Calculated properties

isolated slab with 6 metal-atom layers built from bulk ferroelectric Pca21 Hf₀.₅Zr₀.₅O₂ in the (100) orientation, polar axis c, Hf and Zr in alternate planes, with 1 H2O taken up on each face per 26 Å² cell
functional: r2SCAN on r2SCAN+rVV10 geometries
remark: the same calculation in r2SCAN+rVV10 missed its lab check; the bare film is only metastable
energy change from the bare film (per H2O taken up, negative if favorable): -1.900 eV